Simulation summary

DFT-r2SCAN run on CoSnTh [P6̄2m, hexagonal], (0001) facet, terminated by Th₃Co over Co₂Sn₃ finished: vacuum work function = 3.20 eV
DFT-r2SCAN run on alpha-aluminum(III) oxide [R3̄c, rhombohedral], (V_O + F_O) complex finished: transition level ε(+3/+2) measured from the VBM = 2.28 eV, transition level ε(+2/+1) measured from the VBM = 2.86 eV, transition level ε(+1/0) measured from the VBM = 5.90 eV, transition level ε(0/-1) measured from the VBM = 6.42 eV
r2SCAN+rVV10 run on TaVSe3 [C2/m] finished: 1L electron affinity = 4.94 eV, layer thickness between outermost atomic planes = 4.56 angstrom, monolayer strain on release from the crystal = 0.0 %, interlayer spacing in the crystal = 6.64 angstrom, shortest interlayer contact = 3.60 angstrom
DFT-r2SCAN run on O₆TeW [R3̄, rhombohedral], (011̄2) facet, terminated by a half-occupied layer of O over 2 O and WTe finished: shift of the outer O atoms toward the vacuum, relative to the slab midplane = 0.05 angstrom
r2SCAN with HSE06 band edges run on tetragonal dicopper sulfide, V_S, in the growth environment that most promotes this defect finished: E_f(q = 0, E_F = E_VBM) = 1.23 eV, E_f(q = -1, E_F = E_VBM) = 2.85 eV, E_f(q = -2, E_F = E_VBM) = 4.76 eV
DFT-r2SCAN run on Cr3Ga [Pm-3n], (110) surface, ending in half a plane of Ga over 2 Cr finished: shift of the outer Ga atoms toward the vacuum, relative to the slab midplane = -0.10 angstrom
DFT-r2SCAN run on olivine-type Mg₂S₄Si [Pnma, orthorhombic], (1 2 1) facet, terminated by S over 2 S, from the bulk band edges finished: electron affinity (EA) = 3.39 eV
DFT-r2SCAN run on B2 FeCo [Pm-3m], (111) surface, ending in Fe over Co finished: vacuum work function = 4.01 eV